DFT results

formula, symmetry, case, method, result, experimental value
Ba2SrSnO, P4/mmm, -, DFT (LDA), bulk elastic modulus 48 GPa, -
chalcostibite copper antimony disulfide, -, -1.5% biaxial strain parallel to (001), DFT-HSE06, computed lowest direct bandgap 1.753 eV, "unstrained CuSbS2 (Pnma): smallest direct gap = 1.6 eV (300 K, optical absorption)"
Sr3CaZn2N3Cl3, "Cm, #8", -, DFT-PBEsol, formation enthalpy -1.18 eV/atom, -
Sr3Lu4O9, "R32, #155", with the lattice vectors of Ba3Lu4O9, DFT-r2SCAN, computed lowest direct bandgap 3.378 eV, -